First-principles data

the N_O defect in a-In-Ga-Zn-O with a cation ratio of In:Ga:Zn = 1:4:1 (charge -1, as a nitride ion, with N bonded to Ga at 1.86 Å, Ga at 1.91 Å, In at 2.12 Å) was studied in r2SCAN (remark: a learned potential made the glass), where its highest defect-mode frequency in the harmonic, fixed-host approximation equals 699 cm⁻¹ and its Bader charge on that N atom equals -1.60 e.
Within r2SCAN, F on O's site in amorphous In-Ga-Zn oxide (In:Ga:Zn = 4:1:1) (charge -1, as a fluoride ion, with two electrons trapped near it, with F bonded to In at 2.15 Å, In at 2.23 Å, In at 2.25 Å) (remark: a learned potential made the glass; in a larger cell the conduction band may take its electrons) is found to have a highest defect-mode frequency in the harmonic, fixed-host approximation of 412 cm⁻¹ and a Bader charge on that F atom of -0.81 e.